Calculated properties

4H-silicon carbide (P63mc), complex of substitutional Be on the Si site and substitutional B on the C site, 4H polytype, charge 0, spin 1/2, on the hexagonal site of Si and the quasi-cubic site of C, about Cs symmetry, nucleus: Si with 3 C at 1.87 to 1.90 Å and 1 B at 1.93 Å, 1.93 Å from the atom with the most spin
functional: DD-PBE0 on HSE06 geometries
remark: this charge is never the stable one; probably depends on the cell's size
spin density integrated over the atom's Voronoi cell: 0.001 electrons

hafnium oxide (HfO2) (Pca21), complex of substitutional Ta on the Hf site and substitutional Sc on the Hf site, charge -1, spin 1/2, about C1 symmetry, nucleus: Hf with 7 O at 2.04 to 2.23 Å, 3.45 Å from the atom with the most spin
functional: r2SCAN on HSE06 geometries
remark: the electron may be partly the host's own
spin density integrated over the atom's Voronoi cell: 0.008 electrons